{"formula": "tetragonal potassium beryllium phosphide KBe2P2", "sg": "I4/mmm", "xc": "PBEsol", "line resistivity at 8 nm linewidth and 300 K (square cross-section) [μΩ-cm]": 27.4}
{"formula": "tetragonal intermetallic CoCu2Be2", "sg": "I4/mmm", "xc": "PBEsol", "line resistivity at 8 nm linewidth and 300 K (square cross-section) [μΩ-cm]": 16.5}